Calculated properties

| Formula | Case | Theory | Remark | Result |
|---|---|---|---|---|
| gaseous HfHCl | name: chlorohydridohafnium | binary-encounter-Bethe (BEB) theory on G0W0 levels//ωB97X-D3(BJ) | not checked against measurements; spin-contaminated | total EI cross section (8 eV) 0.190 Å²; total EI cross section (10 eV) 0.883 Å²; total EI cross section (12 eV) 1.62 Å²; total EI cross section (15 eV) 3.38 Å²; total EI cross section (20 eV) 5.78 Å²; total EI cross section (30 eV) 8.32 Å² |
| gaseous Fe(CO) | name: carbonyliron | binary-encounter-Bethe (BEB) theory on Hartree-Fock orbitals with an ωB97M-V threshold | not checked against measurements; a ground state's spin is unsure | total EI cross section (8 eV) 0.549 Å²; total EI cross section (10 eV) 1.29 Å²; total EI cross section (12 eV) 1.89 Å²; total EI cross section (15 eV) 2.56 Å² |
| gaseous GaMe(NMe3) | name: methyl(trimethylamine)gallium | binary-encounter-Bethe (BEB) theory on G0W0 levels//ωB97X-D3(BJ) | not checked against measurements | total EI cross section (8 eV) 0.408 Å²; total EI cross section (10 eV) 1.18 Å²; total EI cross section (12 eV) 2.02 Å²; total EI cross section (15 eV) 3.92 Å²; total EI cross section (20 eV) 7.97 Å²; total EI cross section (30 eV) 13.7 Å² |
| gaseous MoCp2(OMe)2 | name: bis(cyclopentadienyl)dimethoxomolybdenum | binary-encounter-Bethe (BEB) theory on G0W0 levels//ωB97X-D3(BJ) | not checked against measurements | total EI cross section (8 eV) 0.506 Å²; total EI cross section (10 eV) 1.92 Å²; total EI cross section (12 eV) 4.31 Å²; total EI cross section (15 eV) 8.78 Å²; total EI cross section (20 eV) 17.5 Å²; total EI cross section (30 eV) 30.0 Å² |
| gaseous TaF3 | name: tantalum trifluoride | binary-encounter-Bethe (BEB) theory on G0W0 levels//ωB97X-D3(BJ) | not checked against measurements | total EI cross section (8 eV) 0.0210 Å²; total EI cross section (10 eV) 0.533 Å²; total EI cross section (12 eV) 1.00 Å²; total EI cross section (15 eV) 1.55 Å²; total EI cross section (20 eV) 2.84 Å²; total EI cross section (30 eV) 5.12 Å² |
| gaseous Hf(OtBu)3 | name: tris(tert-butoxo)hafnium | binary-encounter-Bethe (BEB) theory on G0W0 levels//ωB97X-D3(BJ) | not checked against measurements | total EI cross section (8 eV) 0.586 Å²; total EI cross section (10 eV) 1.11 Å²; total EI cross section (12 eV) 2.50 Å²; total EI cross section (15 eV) 6.81 Å²; total EI cross section (20 eV) 17.0 Å²; total EI cross section (30 eV) 31.4 Å² |
| gaseous GaMe(OtBu) | name: (tert-butoxo)(methyl)gallium | binary-encounter-Bethe (BEB) theory on G0W0 levels//ωB97X-D3(BJ) | not checked against measurements | total EI cross section (8 eV) 0.0664 Å²; total EI cross section (10 eV) 0.341 Å²; total EI cross section (12 eV) 0.965 Å²; total EI cross section (15 eV) 2.89 Å²; total EI cross section (20 eV) 7.41 Å²; total EI cross section (30 eV) 13.8 Å² |
| gaseous ZrCpBr2 | name: dibromo(cyclopentadienyl)zirconium | binary-encounter-Bethe (BEB) theory on G0W0 levels//ωB97X-D3(BJ) | not checked against measurements | total EI cross section (8 eV) 0.151 Å²; total EI cross section (10 eV) 0.532 Å²; total EI cross section (12 eV) 2.32 Å²; total EI cross section (15 eV) 6.11 Å²; total EI cross section (20 eV) 11.9 Å²; total EI cross section (30 eV) 19.4 Å² |
| gaseous Ru(MeCp)(dmpd) | name: (2,4-dimethylpentadienyl)(methylcyclopentadienyl)ruthenium | binary-encounter-Bethe (BEB) theory on G0W0 levels//ωB97X-D3(BJ) | not checked against measurements | total EI cross section (8 eV) 0.311 Å²; total EI cross section (10 eV) 2.15 Å²; total EI cross section (12 eV) 4.49 Å²; total EI cross section (15 eV) 9.23 Å²; total EI cross section (20 eV) 18.4 Å²; total EI cross section (30 eV) 31.0 Å² |
| gaseous NiCp2 | name: bis(cyclopentadienyl)nickel | binary-encounter-Bethe (BEB) theory on G0W0 levels//ωB97X-D3(BJ) | not checked against measurements | total EI cross section (8 eV) 0.177 Å²; total EI cross section (10 eV) 1.03 Å²; total EI cross section (12 eV) 2.44 Å²; total EI cross section (15 eV) 5.41 Å²; total EI cross section (20 eV) 11.0 Å²; total EI cross section (30 eV) 19.4 Å² |
| gaseous TiCp(NH2)2 | name: diamido(cyclopentadienyl)titanium | binary-encounter-Bethe (BEB) theory on G0W0 levels//ωB97X-D3(BJ) | not checked against measurements | total EI cross section (8 eV) 0.115 Å²; total EI cross section (10 eV) 0.829 Å²; total EI cross section (12 eV) 2.20 Å²; total EI cross section (15 eV) 4.81 Å²; total EI cross section (20 eV) 9.54 Å²; total EI cross section (30 eV) 16.1 Å² |
| gaseous RhCp(CO)2 | name: dicarbonyl(cyclopentadienyl)rhodium | binary-encounter-Bethe (BEB) theory on G0W0 levels//ωB97X-D3(BJ) | not checked against measurements | total EI cross section (8 eV) 0.0853 Å²; total EI cross section (10 eV) 0.748 Å²; total EI cross section (12 eV) 2.04 Å²; total EI cross section (15 eV) 4.23 Å²; total EI cross section (20 eV) 8.96 Å²; total EI cross section (30 eV) 16.2 Å² |